DFT results

DD-PBE0 on HSE06 geometries gives a N_i-Zr_Hf pair in monoclinic HfO2 [P21/c] (charge 0, spin 1/2, about C1 symmetry, nucleus: O with 1 N at 1.38 Å, 2 Hf at 2.16 to 2.22 Å and 1 Zr at 2.32 Å, 1.38 Å from the atom with the most spin) (remark: this charge is never the stable one) a ¹⁷O hyperfine coupling (Axx + Ayy + Azz)/3 of -19.4 MHz, an A_dip(¹⁷O) (A∥ = A_iso + 2A_dip) of -37.0 MHz, an eQV_zz/h at the ¹⁷O nucleus of -9.58 MHz and a N↑ − N↓ in the atom's Voronoi cell of 0.196 electrons.

PBEsol on HSE06 geometries gives Ir on Al's site in alpha-Al2O3 [R-3c] (charge +3, spin 3/2, about C3 symmetry, nucleus: O with 1 Ir at 1.87 Å and 3 Al at 1.93 to 2.12 Å, 1.87 Å from the atom with the most spin, mean of 3 alike) a ¹⁷O hyperfine coupling (Axx + Ayy + Azz)/3 of -3.73 MHz, an A_dip(¹⁷O) (A∥ = A_iso + 2A_dip) of 7.61 MHz, an eQV_zz/h at the ¹⁷O nucleus of -3.61 MHz and a N↑ − N↓ in the atom's Voronoi cell of 0.282 electrons.